crystal & symmetry & functional & result \\
\hline
rubidium neptunium sulfide Rb$_{5}$NpS$_{6}$ & #12 & r2SCAN+rVV10 & average QTAIM charge of Rb 0.81 e; average QTAIM charge of Np 2.03 e; average QTAIM charge of S -1.01 e \\
gadolinium molybdenum nitride GdMoN$_{3}$ & #15 & r²SCAN & average QTAIM charge of Gd 2.05 e; average QTAIM charge of Mo 2.24 e; average QTAIM charge of N -1.43 e \\